| crystal | system | functional | remark | relaxation volume (charge -1, Fermi level at the valence band top) [Å³] | relaxation volume (charge -1, Fermi level at the conduction band bottom) [Å³] | slope of the formation energy with tensile biaxial strain in the (001) plane (charge -1, Fermi level at the valence band top) [meV/%] | slope of the formation energy with tensile strain under uniaxial stress along [100] (charge -1, Fermi level at the valence band top, minimum over orientations) [meV/%] | slope of the formation energy with tensile strain under uniaxial stress along [100] (charge -1, Fermi level at the valence band top, maximum over orientations) [meV/%] |
|---|---|---|---|---|---|---|---|---|
| AlN (aluminum nitride) | V_{N}–O_{N}, charge-state-specific ground-state geometry | r²SCAN | not checked against measurements | 1.8 | -5.0 | 0 | -40 | 20 |